Calculated properties

Task: estimate the r²SCAN ΔSCF on r²SCAN+rVV10 geometries result for a surface Al atom (bonded to 3 O, and to N of the adsorbate; 0.3 Å above the adsorbate-free surface's top heavy atom) beside intact adsorbed MeNH2 on bare α-Al$_{2}$O$_{3}$ (0001) substrate (coverage 0.73 per nm²).
Answer: Al 2p3/2 core-level shift with respect to the substrate line -0.40 eV, initial-state part of BE(Al 2p3/2) − BE(substrate Al 2p3/2) -0.81 eV and final-state (screening) contribution to the Al 2p3/2 binding energy shift from the substrate line 0.41 eV